Simulation summary

Q: What does MACE-MPA-0 (machine-learned potential) give for BaSrZn2Sn2 in P-3m1 (-0.8% biaxial strain in the (0001) plane)?
A: The volume per atom is 30.0 Å³ per atom.

Q: What does PBEsol give for K2ZrPoO6 in P4/mmm (P4/mmm order with 33% unlike pairs)?
A: The volume per atom is 14.4 Å³ per atom.

Task: estimate the PBEsol result for ZrNbAg12Sb2 in I4/mmm.
Answer: bulk modulus 108 GPa

Q: What does r²SCAN give for Cu4 S1 Se1 Si2 Te4 in Cm, monoclinic?
A: The density of states within about 0.4 eV of the Fermi energy is 0.264 states/eV per atom.

Q: What does PET-OMat-S (machine-learned potential) give for Cu1 In1 Se3 Sn1 Te1 in P1, triclinic (uniaxially strained by +2.4% along [010])?
A: The volume per atom is 29.3 Å³ per atom.

Q: What does MACE-MPA-0 (machine-learned potential) give for Ni2 Si6 Ti1 in Immm, orthorhombic ((010) biaxial strain, ε = -1%)?
A: The E_strained − E_unstrained is 1.109 meV/atom and the mean in-plane normal stress in the tension-positive convention is -1.267 GPa.

Q: What does PET-MAD-S 1.6 (machine-learned potential) give for Cd4S3Te in Cmmm?
A: The lowest zone-center optical phonon frequency (negative if imaginary) is 21.08 1/cm.

Q: What does MS-B86bl give for Al1 Au1 Cu2 Mg4 in C2/m, monoclinic (+2.25% [100]/[010] shear strain)?
A: The density of states within about 0.2 eV of the Fermi energy is 0.277 states/eV per atom.